Simulation summary

oxygen vacancy (V_O) close to the interface of indium-terminated InP(001) with Al2O3, 0.1 Å into the amorphous Al2O3 from interface 1, the upper cation-terminated (001) face of InP against Al2O3, at a site bonded to 1 Al + 2 In / hybrid DFT (HSE06) (remark: one site in one model; a metastable level; includes a wider rearrangement of the stack; not converged with the cell's size; a lower structure may be missing; this method missed its lab check; includes rebonding) / vertical level above valence band of InP (charge +2 to +1) 1.58 eV / relaxation energy after the vertical transition (charge +2 to +1) 1.00 eV / mass-weighted displacement ΔQ between the charge states (+2/+1) 8.0 amu^½ Å